First-principles data

According to GGA-PBEsol, the (110) surface of orthorhombic MnCoNi2B2 (Fmm2) (3.6 Å film) (remark: doubtful) has a spin polarisation near the Fermi level of -14.41 %.
According to optB88-vdW, the (010) surface of orthorhombic VWSi4 (Cmmm) (11.7 Å film) has a density of states within about 0.2 eV of the Fermi energy of 0.575 states/eV per atom.
At the GGA-PBEsol level, the (110) surface of CsCl-type HfCo (11.0 Å film) (remark: not the ground state) shows an electron work function of 4.04 eV.
At the SevenNet-l3i5 (machine-learned potential) level, the (110) surface of B3 aluminum antimonide (4.4 Å film) shows a specific surface energy of 0.43 J m⁻².
At the LDA level, a nanosheet of ZrTiSeS2O3 (remark: doubtful: it includes the strain energy of another functional's geometry) shows a mixing energy relative to isostructural ZrTiSeS5 and ZrTiSeO5 sheets of 182.3 meV atom⁻¹.
At the PET-OMAD-S (machine-learned potential) level, ZrTa4C5 (Immm) (remark: without LO-TO splitting) shows a highest optical phonon frequency at Γ of 661 cm-1.
At the GGA-PBEsol level, the (100) surface of orthorhombic SnGeO4 (Cmmm) (9.7 Å film) shows a specific surface energy of 1.24 J m⁻².
At the HSE level, tetragonal SrCaPBr (P4/mmm) shows a computed bandgap energy of 0.44 eV.